Computed values

* As1 P5 [Cm], P vacancy, site 2a at 0.04 0 0.49: HSE (0/-) defect level above the top of the valence band 0.05 eV, (0/-) defect level below the bottom of the conduction band 0.72 eV
* mullite-type Bi2Al4O9, Bi-site Pb: DD-RSH-CAM (+/0) defect level above the top of the valence band 1.30 eV, (+/0) defect level below the bottom of the conduction band 3.93 eV, (0/-) defect level above the top of the valence band 1.87 eV, (0/-) defect level below the bottom of the conduction band 3.36 eV
* Al2O3 [Pna21], S on O's site, site 4a at 0.02 0.82 0.13: HSE (remark: further charges may be stable) (4+/2+) defect level above the top of the valence band 1.02 eV, (4+/2+) defect level below the bottom of the conduction band 5.98 eV, (2+/0) defect level above the top of the valence band 1.61 eV, (2+/0) defect level below the bottom of the conduction band 5.39 eV
* Ge1 S4 Si1 [I-4], Si-site P: r²SCAN with HSE06 band edges (remark: further charges may be stable) (+/-) defect level above the top of the valence band 2.63 eV, (+/-) defect level below the bottom of the conduction band 0.95 eV
* hexagonal GeO2, complex formed by Ge-site Hf and Ge-site Hf: r²SCAN (+/0) defect level above the top of the valence band 0.09 eV
* Be1 P2 [C2/c], P vacancy, site 4e at 0 0.07 0.25: HSE (remark: further charges may be stable) (+/0) defect level above the top of the valence band 0.57 eV, (+/0) defect level below the bottom of the conduction band 0.98 eV, (0/-) defect level above the top of the valence band 1.32 eV, (0/-) defect level below the bottom of the conduction band 0.23 eV
* chalcopyrite AgGaTe2, antisite Ga on the Te sublattice: HSE (+/0) defect level above the top of the valence band 0.44 eV, (+/0) defect level below the bottom of the conduction band 0.83 eV, (0/-) defect level above the top of the valence band 0.57 eV, (0/-) defect level below the bottom of the conduction band 0.70 eV
* C3H3InO6 [P63], O vacancy, site 6c at 0.15 0.54 0.93: HSE (2+/0) defect level above the top of the valence band 2.51 eV, (2+/0) defect level below the bottom of the conduction band 4.29 eV
* ZrTiO4 [P2/c], interstitial O: HSE (2+/0) defect level above the top of the valence band 1.04 eV, (2+/0) defect level below the bottom of the conduction band 3.71 eV, (0/2-) defect level above the top of the valence band 2.42 eV, (0/2-) defect level below the bottom of the conduction band 2.32 eV
* SnB2O3F2 [P31m], In on Sn's site: r²SCAN+rVV10 with HSE06 band edges (+/0) defect level above the top of the valence band 1.23 eV, (+/0) defect level below the bottom of the conduction band 4.57 eV, (0/-) defect level above the top of the valence band 2.60 eV, (0/-) defect level below the bottom of the conduction band 3.21 eV
* Bi2 O10 Te2 W1 [C2/c], Bi-site Sn: r²SCAN+rVV10 with HSE06 band edges (+/-) defect level above the top of the valence band 2.06 eV, (+/-) defect level below the bottom of the conduction band 1.85 eV
* Ca2 S5 Sb2 [P21/c], Sb-site Te, site 4e at 0.38 0.66 0.95: HSE (+/-) defect level above the top of the valence band 1.36 eV, (+/-) defect level below the bottom of the conduction band 0.78 eV, (-/3-) defect level above the top of the valence band 1.69 eV, (-/3-) defect level below the bottom of the conduction band 0.46 eV
* F5 Ga1 In2 [C2/c], H interstitial: DD-RSH-CAM (+/-) defect level above the top of the valence band 2.15 eV, (+/-) defect level below the bottom of the conduction band 1.51 eV
* α-Li5AlO4, antisite Li on the Al sublattice: HSE (-/2-) defect level above the top of the valence band 2.56 eV, (-/2-) defect level below the bottom of the conduction band 4.07 eV
* Al2 As3 Ga1 [Cc], As vacancy, site 4a at 0.37 0.42 0.12: r²SCAN with HSE06 band edges (remark: further charges may be stable) (-/2-) defect level above the top of the valence band 1.72 eV, (-/2-) defect level below the bottom of the conduction band 0.36 eV, (2-/3-) defect level above the top of the valence band 2.00 eV, (2-/3-) defect level below the bottom of the conduction band 0.08 eV
* diamond cubic Si [Fd-3m], Ga on Si's site next to interstitial Ni: HSE (remark: at or just beyond a band edge in HSE06) (+/0) defect level above the top of the valence band 0.00 eV, (+/0) defect level below the bottom of the conduction band 1.15 eV